Simulation summary

According to optB86b-vdW, Al substituting for Sn (next to 2 S and 4 Se) in Ti2Sn3S4Se6 (P1) (1 in 6) has a calculated E_gap (HOMO-LUMO) of 0.000 eV.
At the DD-r²SCANH level, the Au_Si defect (site 2 of 2) in two-layer pseudowollastonite (CaSiO3) (C2/c) (1 in 6) shows a calculated E_gap (HOMO-LUMO) of 3.864 eV, a total magnetic moment per cell of 1 Bohr magnetons and a maximum site-projected spin moment of 0.588 Bohr magnetons.
According to hybrid DFT (HSE06), the Zr_Pt defect in MgAgAs-type TiPtGe (1 in 8) (remark: doubtful: the k-mesh, or the interpolation on it, may be too coarse) has a calculated E_gap (HOMO-LUMO) of 0.113 eV.
According to DFT (LDA), the Bi_Te defect (site 2 of 3) in Pb6 S1 Se2 Te3 (P1) (1 in 6) has a calculated E_gap (HOMO-LUMO) of 0.000 eV.